DFT results

r2SCAN+rVV10 with HSE06 band edges gives the P6$_3$/mmc Ta$_2$GaC(0001)/Immm CsS(011) contact (remark: this method failed a lab check: a barrier's change between two metals on one substrate) an n-type Schottky barrier of 2.60 eV and a p-type Schottky barrier of 0.11 eV.
r2SCAN with HSE06 band edges gives the SrVO$_3$/β-Ga$_2$O$_3$(100) metal-semiconductor junction (remark: this method failed its lab check) an n-type Schottky barrier of 0.93 eV and a p-type Schottky barrier of 3.25 eV.
r2SCAN with HSE06 band edges gives the VRh/germanium(110) metal-semiconductor junction (remark: this method failed its lab check) an n-type Schottky barrier of 0.56 eV and a p-type Schottky barrier of 0.09 eV.
r2SCAN with HSE06 band edges predicts that LaSi on ZnTe(110) (remark: this method failed a lab check: a barrier's change between two contacts on one III–V crystal; this method failed a lab check: a barrier's change between two nitrides or other such compounds on Si or Ge) has an n-type Schottky barrier of 0.54 eV and a p-type Schottky barrier of 1.42 eV.